At the RPBE//r2SCAN+rVV10 level, the reaction SiCl3* + H* → SiCl2* + HCl(g) (elimination from an adsorbed fragment; the group's Cl leaves with the other site's H, and its Si atom bonds to that site) at two bonded surface atoms (Ge-SiCl3 and Ge-H) on otherwise H-covered Si(110) (1.25 nm² cell) (remark: not checked against measurements) shows a ΔE$_{rxn}$ (to separated products) of 1.79 eV, a reaction energy (to the adsorbed products, before desorption) of 1.90 eV and a desorption energy of the gaseous byproduct of -0.11 eV.

According to RPBE//rev-vdW-DF2, the elementary step *Al(CH$_{3}$CH(CH$_{2}$)CH$_{3}$)3F → *Al(CH$_{3}$CH(CH$_{2}$)CH$_{3}$)3 + *F over the Al-terminated RuAl (100) facet (remark: this method puts whole depositions too far uphill) has a ΔE$_{r}$ (each adsorbed species calculated separately) of 0.67 eV.

At the rev-vdW-DF2 level, cyclo[CCCH$_{2}$CH$_{2}$CHCHCH$_{2}$CH](ads) + O(ads) → cyclo[CCCH$_{2}$CH$_{2}$CCHCH$_{2}$CH](ads) + OH(ads) on Ru(0001) (remark: not checked against measurements) shows a ΔE$_{r}$ (each adsorbed species calculated separately) of 0.58 eV.

At the RPBE//r2SCAN+rVV10 level, the etch step (*Si)GeHF2 → *SiH + GeF2(g) (GeF2 leaving) on Si(111) with one H on each top Si atom (1.15 nm² cell) (remark: r2SCAN+rVV10 missed its lab check on desorption) shows an E$_{rxn}$ to the isolated products of 0.07 eV and a desorption energy of the product molecule of -0.13 eV.

At the HSE06-D3(BJ)//r2SCAN+rVV10 level, the ligand transfer F* + SiCl2(CH3)2 → Cl* + SiFCl(CH3)2, which hands Cl to a top Hf atom (originally bonded to 5 F and 3 O) on HfO$_{2}$(-111) (monoclinic, fluorinated surface, 18.3 F/nm²) (1.31 nm² cell) (remark: not checked against measurements; the ligand ends on another atom; the starting site has a lower form; the surface is metastable, as it has a lower form) shows a reaction energy from the separated reactants to the separated products of -0.12 eV.

At the optB88-vdW//rev-vdW-DF2 level, the reaction Al(N(CH3)2)3F* → Al(N(CH3)2)3* + F* on Al-terminated γ-TiAl(110) (remark: this method puts whole depositions too far uphill) shows a ΔE$_{r}$ (each adsorbed species calculated separately) of 0.30 eV.

According to rev-vdW-DF2, CHCC* → CCC* + H* on the Si-terminated NbSi$_{2}$(10-12) surface (remark: not checked against measurements; the surface itself rearranges) has a ΔE$_{r}$ (each adsorbed species calculated separately) of 0.20 eV.

At the r2SCAN+rVV10//rev-vdW-DF2 level, dissociation of adsorbed SiCH2CHCH2 into adsorbed CH2CHCH2 and an adsorbed Si atom on Ni-terminated δ-Ni2Si(100) (axes b < a < c) (remark: not checked against measurements; the surface itself rearranges) shows a ΔE$_{r}$ (each adsorbed species calculated separately) of 0.31 eV.

At the optB88-vdW//rev-vdW-DF2 level, the reaction Sc(acac)* → Sc* + acac* on Al/Sc-terminated Al3Sc(111) (acac: acetylacetonate) (remark: this method puts whole depositions too far uphill) shows a ΔE$_{r}$ (each adsorbed species calculated separately) of 1.34 eV.

At the rev-vdW-DF2 level, the decomposition of adsorbed Al(N(CH3)2)Cl2 to adsorbed AlCl2 and N(CH3)2 on aluminum-terminated Al3Ti(110) (remark: this method puts whole depositions too far uphill) shows a ΔE$_{r}$ (each adsorbed species calculated separately) of 0.33 eV.

According to r2SCAN+rVV10, the reaction H2 → H* + H* on bare C54-TiSi2(001) (1.57 nm² cell) (remark: not checked against measurements; the slab has a lower form) has a final-state energy with products adsorbed, relative to reactants at infinite separation of -0.54 eV.

At the RPBE//r2SCAN+rVV10 level, the etch step *AlCl + *Cl → AlCl2(g) (the Al is an adatom, and takes Cl from the terrace) on NiAl(110) surface carrying 4.3 Cl atoms per nm² on its terrace (0.92 nm² cell) (remark: not checked against measurements; the open-shell product is less sure) shows an E$_{rxn}$ to the isolated products of 1.81 eV and a desorption energy of the product molecule of 2.33 eV.